First-principles data

According to r2SCAN+rVV10, the reaction AlCl3(g) → AlCl2* + Cl* (dissociative adsorption; AlCl2 goes to the C atom and Cl to the Si atom) at two bonded surface atoms (bare Si and bare C) on (11-20) surface of 4H-SiC with H adsorbed on the remaining sites (calculated in a cell of 1.07 square nanometers) (remark: this method missed its lab check on barriers; a higher saddle may lie on the way; the saddle covers only a later part of the step; the saddle covers only part of the step) has an activation barrier for the reverse reaction of 0.07 eV.
According to ωB97M-V//r2SCAN+rVV10, the reaction NH2* + H2S → SH* + NH3 (surface group's replacement) on GaN(10-10) with full NH2 coverage of the surface Ga sites and full H coverage of the surface N sites (one per site) (cell cross-section 0.99 nm² parallel to the surface) (remark: not checked against measurements; a higher saddle may lie on the way; the saddle covers only a later part of the step; the saddle covers only part of the step) has a reverse activation barrier measured from the adsorbed final state of 1.26 eV.
At the RPBE//r2SCAN+rVV10 level, the etch step (*Ge)GeF3 + HF(g) → *GeH + GeF4(g) (HF breaking the last Ge-Ge back bond; once the site has reacted with 2 F2) on Ge(110), with one F on each top Ge atom (1.36 nm² cell) (remark: r2SCAN+rVV10 missed its lab check on barriers; may include the relief of strain in an etched pit; other bonds change too) shows an E(TS) − E(adsorbed products) of 3.20 eV.
At the RPBE//r2SCAN+rVV10 level, the etch step (*Si)2SiBr2 + Br2(g) → (*Si)SiBr3 + *SiBr (Br2 breaking the Si-Si back bond; once the site has reacted with 1 Br2) on Br-terminated Si(100)-(2×1), one Br per dimer atom (simulation cell with a 1.18 nm² cross-section parallel to the surface) (remark: r2SCAN+rVV10 missed its lab check on barriers; a higher saddle may lie on the way; a ligand bridges two atoms, which the equation doesn't show; a lower path may exist; includes the strain of a crowded layer; one ligand starts as a bridge to another atom; other bonds change too; the saddle covers only a later part of the step; the saddle covers only part of the step) shows an activation energy of the reverse reaction of 1.95 eV.